{"formula": "sulfur at the Σ5 (210)[001] symmetric tilt grain boundary in fcc silver", "case": "Ag substitutional site, 2.2 Å off the boundary plane, 1 solute/0.75 nm²", "xc": "DFT-r2SCAN", "remark": "this method missed its lab check", "E_seg vs. substitutional solute in bulk Ag (E_seg < 0: segregation favored) [eV]": -0.43}